Simulation summary

[GGA-PBEsol] YbRu2P2 (I4/mmm), neutral Ru-on-P antisite, periodic cell with 25 atoms (remark: doubtful: the average over energy may be far from the value at the Fermi level itself, and can even change the other way): density of states within about 0.4 eV of the Fermi level = 2.209 states/eV per atom
[r²SCAN] Ta9Pd25Si2 (C2), far pair: density of states within about 0.4 eV of the Fermi level = 0.488 states/eV per atom, interaction energy of the pair (negative for attraction) = 0.929 eV
[GGA-PBEsol] ditantalum nitride (P-31m), Y substituting for Ta, substituted fraction x = 1/18: density of states within about 0.4 eV of the Fermi level = 0.305 states/eV per atom
[r²SCAN] Ir2Si (Pnma), Sb substituting for Si, substituted fraction x = 1/8: density of states within about 0.4 eV of the Fermi level = 0.483 states/eV per atom
[BEEF-vdW] TaNbCo (Fmmm), Ir substituting for Co, substituted fraction x = 1/12: density of states within about 0.4 eV of the Fermi level = 1.002 states/eV per atom
[HSE] W3AgRh8 (P1), far configuration (remark: doubtful: the average over energy may be far from the value at the Fermi level itself, and can even change the other way): density of states within about 0.4 eV of the Fermi level = 0.458 states/eV per atom
[HSE] PdNiGa (P4/nmm), Zn substituting for Ga, substituted fraction x = 1/8: density of states within about 0.4 eV of the Fermi level = 0.384 states/eV per atom
[r²SCAN] tetragonal iron disilicide, Cu substituting for Fe, substituted fraction x = 1/8: density of states within about 0.4 eV of the Fermi level = 0.279 states/eV per atom, spin polarisation near the Fermi level = 44.62 %, net spin moment of the cell = 2.436 μB, largest spin moment on one atom = 0.655 μB
[r²SCAN] MgNbPt2 (P4/mmm): density of states within about 0.4 eV of the Fermi level = 0.393 states/eV per atom
[HSE] AgGa2Al5 (C2/m): density of states within about 0.4 eV of the Fermi level = 0.298 states/eV per atom
[GGA-PBEsol] Cu6InO8 (Fm-3m), C substituting for O, C doping level: 12.5%: density of states within about 0.4 eV of the Fermi level = 0.402 states/eV per atom
[GGA-PBEsol] IrCo2Ni2Al5 (P4mm), neutral Ir-on-Ni antisite (next to 8 Al, 1 Co, 1 Ir and 4 Ni), periodic cell with 40 atoms: density of states within about 0.4 eV of the Fermi level = 0.433 states/eV per atom, spin polarisation near the Fermi level = 8.94 %, net spin moment of the cell = 3.492 μB, largest spin moment on one atom = 0.513 μB
[r²SCAN] Mg5AuZn2 (Fmmm), neutral Mg-on-Zn antisite, periodic cell with 32 atoms: density of states within about 0.4 eV of the Fermi level = 0.302 states/eV per atom
[SOGGA11] Mo9NiSi6 (C2): density of states within about 0.4 eV of the Fermi level = 0.627 states/eV per atom
[r²SCAN] Au9CuIn2 (P4/mmm), neutral In-on-Au antisite (site 4 of 4), 24-atom cell (remark: doubtful): density of states within about 0.4 eV of the Fermi level = 0.322 states/eV per atom
[HSE] YRh2Pt (C2/m), neutral Pt vacancy (site 2 of 2), 36-atom cell: density of states within about 0.4 eV of the Fermi level = 0.494 states/eV per atom
[vdW-DF-cx] iridium (I4/mmm): density of states within about 0.4 eV of the Fermi level = 0.976 states/eV per atom
[r2SCAN+D3(BJ)-ATM] VCu7Ru (Imm2): density of states within about 0.4 eV of the Fermi level = 0.492 states/eV per atom
[optB86b-vdW] 211 MAX phase Ti2AlC, Ir substituting for Al, substituted fraction x = 1/8: density of states within about 0.4 eV of the Fermi level = 0.546 states/eV per atom
[rVV10] GeSb3Se6 (P1): density of states within about 0.4 eV of the Fermi level = 0.442 states/eV per atom
[r2SCAN+rVV10+SOC] HfSeTe (Pm): density of states within about 0.4 eV of the Fermi level = 0.150 states/eV per atom
[r²SCAN] La4Pd2Sn5 (C2/m), Y substituting for La (15-fold site), 1 in 12: density of states within about 0.4 eV of the Fermi level = 0.474 states/eV per atom
[r2SCAN+SOC] Ca5Ge3 (I4/mcm) (remark: doubtful: the average over energy may be far from the value at the Fermi level itself, and can even change the other way): density of states within about 0.4 eV of the Fermi level = 0.468 states/eV per atom
[GGA-PBEsol] CaPd2GeSi (I4mm), Sn substituting for Si, substituted fraction x = 1/5: density of states within about 0.4 eV of the Fermi level = 0.503 states/eV per atom